Simulation summary

According to r2SCAN, MgAg3Zn2 (P4/mmm, tetragonal) has an Ag 4d orbital occupancy per atom of 9.9, a normalized first moment of the occupied Ag 4d projected density of states about EF of -5.39 eV, a Zn 3d orbital occupancy per atom of 10 and a normalized first moment of the occupied Zn 3d projected density of states about EF of -7.82 eV. At the r2SCAN level, Yb4Ru7Sb6 (Im-3m, cubic) (remark: metallic, and in good metals electrons carry most of the heat) shows a bulk/shear modulus ratio of 1.65, a longitudinal sound velocity of 4.75 km/s, a transverse wave speed cT of 2.75 km/s, a mean sound velocity vm of 3.05 km/s, a θD of 340 K and a minimum lattice contribution to the thermal conductivity of 0.80 W/(m K). At the r2SCAN level, Co3Ni3Ir (P63/m, hexagonal) shows an atomic volume of 11.3 Å^3/atom. At the r2SCAN level, ScMgZrTi (P4mm, tetragonal) shows a ρλ figure of merit along the worst transport axis of 41.9 ×10⁻¹⁶ Ω m². At the r2SCAN+rVV10 level, Hg3In2Se6 (R3, rhombohedral) shows an atomic volume of 28.8 Å^3/atom. According to r2SCAN, WRh5Zn4 (P4/mmm) has a modulus of elasticity in shear of 84.3 GPa, a Young's modulus of 224 GPa, a negative ratio of transverse to axial strain of 0.33, a ρ of 11.8 g/cc, a modulus of hydrostatic compression of 216 GPa and a universal anisotropy factor AU of 1.9. At the r2SCAN level, TaNbMnRu (P4mm, tetragonal) shows a Ta 5d orbital occupancy per atom of 3.9, a normalized first moment of the occupied Ta 5d projected density of states about EF of -3.57 eV, a Nb 4d orbital occupancy per atom of 4.2, a normalized first moment of the occupied Nb 4d projected density of states about EF of -3.26 eV, a Mn 3d orbital occupancy per atom of 5.9 and a normalized first moment of the occupied Mn 3d projected density of states about EF of -2.45 eV. According to r2SCAN, WRhPd (Cmcm, orthorhombic) has a ⟨V_Bader⟩(W) of 13.8 Å^3, a ⟨V_Bader⟩(Rh) of 14.9 Å^3 and a ⟨V_Bader⟩(Pd) of 14.9 Å^3. At the r2SCAN level, HfRuGa (P-62m, hexagonal) shows a plasma energy ħω_p of 3.44 eV, a root-mean-square Fermi velocity of 3.32 ×10⁵ m/s, a bulk resistivity × electron mean free path of 15.3 ×10⁻¹⁶ Ω m², a smallest intraband plasma frequency of 3.29 eV, a maximum plasma energy ħω_p of 3.73 eV and a ρλ product along the best axis of 13.3 ×10⁻¹⁶ Ω m². According to r2SCAN, CaLa2Pd2 (P4/mbm, tetragonal) has a K0 of 55 GPa. At the r2SCAN level, Pt12ZnGa3 (P4/mmm, tetragonal) shows an imaginary part of the interband dielectric function at 0.5 eV of 28, an imaginary part of the interband dielectric function at 0.75 eV of 30, an imaginary part of the interband dielectric function at 1 eV of 29, an imaginary part of the interband dielectric function at 1.25 eV of 26, an imaginary part of the interband dielectric function at 1.5 eV of 24 and an imaginary part of the interband dielectric function at 2 eV of 38. According to r2SCAN, KBaAu3H6 (R3, rhombohedral) has a theoretical Eg^dir of 2.82 eV and a theoretical Eg^SOC of 2.56 eV. According to r2SCAN, indium antimonate (I41md, tetragonal) has an E_above_hull of 39 meV atom⁻¹, an atomization energy per atom of 4.40 eV atom⁻¹, a ρ of 6.78 g/cc and an E_form (SOC) of -1.676 eV atom⁻¹. As measured, InSbO4 (tetragonal, P42/mnm) has a density of 6.89 g/cm³ (calculated from lattice parameters). According to r2SCAN, Ta3Zn4 (I4/mmm) has an atomic volume of 15.5 Å^3/atom. At the r2SCAN+rVV10 level, C8H7CuIN3 (P-1, triclinic) shows a K0 of 15 GPa. At the r2SCAN+rVV10 level, CaGe3Br8 (R-3m, rhombohedral) shows a ⟨V_Bader⟩(Ca) of 13.4 Å^3, a ⟨V_Bader⟩(Ge) of 17.7 Å^3 and a ⟨V_Bader⟩(Br) of 36.5 Å^3.